First-principles data

hybrid DFT (HSE06) run on TaW4 (R-3m), -1% biaxial strain in the (11-20) plane finished: min. optical phonon freq. at Γ (imag. as negative) = 172.1 cm-1
DFT (r2SCAN) run on trigonal ordered AlAs0.25Sb0.75 (#156) finished: reciprocal of the direction-averaged inverse hole effective mass = 0.255 m_e
HSE06+D3(BJ) run on monoclinic TiNbSe4 (#10), -2% biaxial strain in the (001) plane finished: average volume per atom = 19.4 Å^3/atom
DFT (r2SCAN) run on SiGeN2O (P1) finished: min. optical phonon freq. at Γ (imag. as negative) = 151.3 cm-1